First-principles data

| Crystal | Case | Functional | Remark | Transition-state energy (relative to the separated reactants) [eV] | Activation barrier (from the adsorbed state) [eV] |
|---|---|---|---|---|---|
| a-SiO2 with a surface OH coverage of 4.1 per nm² | reaction [C5H13O2Si]* + Ru(dmbd)(CO)3 → [C5H13O2Si]Ru(dmbd)(CO)2* + CO (Ru(dmbd)(CO)3 = tricarbonyl(2,3-dimethylbutadiene)ruthenium) at a full inhibitor layer of trimethoxy(propyl)silane (bound by Si(nPr)(OMe)3 + H* → SiC5H13O2* + CH4O; 2.8 per nm²), less one molecule per cell,, 1.45 nm² periodic slab model | rev-vdW-DF2//r2SCAN+rVV10 | not checked against measurements; an unconfirmed saddle; one patch of a glass that a learned potential made; the slab has a lower form | 1.17 | 2.03 |